First-principles data

crystal; symmetry; functional; remark; result
Ir₈Ni; I4/mmm, #139; N12; without LO-TO splitting; top zone-centre optical mode 195 1/cm
Cu₂PSe₄; I-42m, #121; SevenNet-l3i5 (machine-learned potential); -; lowest ω_opt(Γ) (< 0 if imaginary) 42.05 1/cm